{"formula": "amorphous HfO2 with 6.7 F per nm²", "case": "reaction [C2H6N]* + MoCl5 → Cl* + [C2H6N]MoCl4 at a full inhibitor layer of (dimethylamino)trimethylsilane (bound by SiMe3(NMe2) + F* → C2H6N* + SiC3H9F; 2.5 per nm²), 1.19 nm² cell, gas at 10 Pa", "xc": "transition-state theory on HSE06-D3(BJ)//r2SCAN+rVV10", "remark": "not checked against measurements; an unconfirmed saddle; in the adsorbed product the ligand only bridges to the surface; one patch of a glass that a learned potential made; other bonds change too; the slab has a lower form; with estimated vibrations", "log10 of the net rate per site in s⁻¹, ignoring competing reactions (250 °C)": 4.1, "log10 of the net rate per site in s⁻¹, ignoring competing reactions (400 °C)": 3.5, "log10 of the net rate per site in s⁻¹, ignoring competing reactions (550 °C)": 2.7}